Simulation summary

tetragonal BiOI (space group P4/nmm, tetragonal) was studied in r2SCAN meta-GGA, where its clamped-ion permittivity ε_∞ computed with the r2SCAN functional equals 6.99.
LiCuTiBr6 (space group P1) was studied in r2SCAN meta-GGA, where its clamped-ion permittivity ε_∞ computed with the r2SCAN functional equals 6.54.
Within r2SCAN meta-GGA, SrCuAlS3 (space group Cmcm, orthorhombic) is found to have a clamped-ion permittivity ε_∞ computed with the r2SCAN functional of 6.46.
BaClF (space group F-43m) was studied in r2SCAN meta-GGA, where its clamped-ion permittivity ε_∞ computed with the r2SCAN functional equals 2.53.
Within r2SCAN meta-GGA, RbAsO2 (space group Ibam) is found to have a clamped-ion permittivity ε_∞ computed with the r2SCAN functional of 2.86.
Sr2Br3 (space group P63mc, hexagonal) was studied in r2SCAN meta-GGA, where its clamped-ion permittivity ε_∞ computed with the r2SCAN functional equals 4.94.
Within r2SCAN meta-GGA, cubic Sr2Si (space group Fm-3m, cubic) is found to have a clamped-ion permittivity ε_∞ computed with the r2SCAN functional of 9.34.
SrThO3 (space group Pnma) was studied in r2SCAN meta-GGA, where its clamped-ion permittivity ε_∞ computed with the r2SCAN functional equals 3.84.
Within r2SCAN meta-GGA, CsCl5 (space group I4/mmm, tetragonal) is found to have a clamped-ion permittivity ε_∞ computed with the r2SCAN functional of 4.60.
LaN (space group Pnma, orthorhombic) was studied in r2SCAN meta-GGA, where its clamped-ion permittivity ε_∞ computed with the r2SCAN functional equals 11.12.
Within r2SCAN meta-GGA, Y(OH)F2·H2O (space group C2/m) is found to have a clamped-ion permittivity ε_∞ computed with the r2SCAN functional of 2.54.
BiSnI2 (space group R-3m) was studied in r2SCAN meta-GGA, where its clamped-ion permittivity ε_∞ computed with the r2SCAN functional equals 10.07.
KAuF4 (space group Cc, monoclinic) was studied in r2SCAN meta-GGA, where its clamped-ion permittivity ε_∞ computed with the r2SCAN functional equals 2.02.
Within r2SCAN meta-GGA, BiAl(BO3)2 (space group R-3) is found to have a clamped-ion permittivity ε_∞ computed with the r2SCAN functional of 3.91.
Within r2SCAN meta-GGA, KNaB2O4 (space group Pmn21) is found to have a clamped-ion permittivity ε_∞ computed with the r2SCAN functional of 2.21.
CsLuO2 (space group P63/mmc) was studied in r2SCAN meta-GGA, where its clamped-ion permittivity ε_∞ computed with the r2SCAN functional equals 3.94.
Experimentally, SnO2 (P42/mnm) has an electronic permittivity of 4.1 (approximate value). tetragonal rutile SnO2 was studied in r2SCAN meta-GGA, where its clamped-ion permittivity ε_∞ computed with the r2SCAN functional equals 4.09.
LiSiBO4 (space group R3, rhombohedral) was studied in r2SCAN meta-GGA, where its clamped-ion permittivity ε_∞ computed with the r2SCAN functional equals 2.64.
FrRbHfF6 (space group P3m1, trigonal) was studied in r2SCAN meta-GGA, where its clamped-ion permittivity ε_∞ computed with the r2SCAN functional equals 2.21.
When AgBr (Fm-3m) is measured, the electronic permittivity is 4.6. Within r2SCAN meta-GGA, AgBr (space group P42/mmc, tetragonal) is found to have a clamped-ion permittivity ε_∞ computed with the r2SCAN functional of 3.97.
Th2SeS3 (space group Pmc21, orthorhombic) was studied in r2SCAN meta-GGA, where its clamped-ion permittivity ε_∞ computed with the r2SCAN functional equals 8.93.
SiPN3 (space group C2/m, monoclinic) was studied in r2SCAN meta-GGA, where its clamped-ion permittivity ε_∞ computed with the r2SCAN functional equals 5.09.
CsSiI3 (space group R3m, rhombohedral) was studied in r2SCAN meta-GGA, where its clamped-ion permittivity ε_∞ computed with the r2SCAN functional equals 7.91.
Within r2SCAN meta-GGA, double perovskite Sr2CaMoO6 is found to have a clamped-ion permittivity ε_∞ computed with the r2SCAN functional of 4.29.